Calculated properties

BEEF-vdW predicts that a bismuth-for-tungsten substitution (site 1 of 2) in MoW2TaP4 [P3m1] (substituted fraction x = 1/8) (remark: doubtful: it includes the strain energy of another functional's geometry) has a substitutional energy of 5.07 eV.